Simulation summary

| Crystal | Space group | Theory | Result |
|---|---|---|---|
| Cs4NiP2S8 | #2 | r²SCAN+rVV10 | mean Bader basin volume (Cs) 37.9 Å³; mean Bader basin volume (Ni) 13.8 Å³; mean Bader basin volume (P) 10.2 Å³; mean Bader basin volume (S) 32.3 Å³ |
| Y4Al3Si | Imm2 | DFT (r2SCAN) | mean Bader basin volume (Y) 18.5 Å³; mean Bader basin volume (Al) 28.6 Å³; mean Bader basin volume (Si) 33.7 Å³ |